First-principles data

With transition-state theory on rev-vdW-DF2//r2SCAN+rVV10 (no better than guessing on published processes), we obtain for the initial uptake of dicarbonyl(methylcyclopentadienyl)(nitrosyl)molybdenum with no inhibitor on bare Pt(111) versus amorphous SiO2 with 4.1 OH per nm² (precursor at 10 Pa) (remark: this method missed its lab check on sticking probabilities; first steps on ideal surfaces, not a film's selectivity; one patch of a glass that a learned potential made; the slab has a lower form; this approach missed its lab check on selectivity; uptake on Pt(111) may be too high) a log10 of the ratio of the uptake rate on Pt(111) to that on SiO2 at 150 °C of 15.3, a log10 of the ratio of the uptake rate on Pt(111) to that on SiO2 at 250 °C of 13.4 and a log10 of the ratio of the uptake rate on Pt(111) to that on SiO2 at 350 °C of 12.0.